DFT results

Task: estimate the DFT (PBEsol) result for B2 RuAl in Pm-3m, cubic (+1.5% shear strain between [001] and [110]) (remark: without LO-TO splitting).
Answer: highest optical phonon frequency at Γ 334 1/cm